DFT results

| Crystal | Space group | Case | Method | Electronic density of states near the Fermi level (within about 0.2 eV) [states/eV per atom] |
|---|---|---|---|---|
| Zr2RuGa3 | P63/mmc | (10-10) surface, 9.0 Å film | DFT-r2SCAN | 0.798 |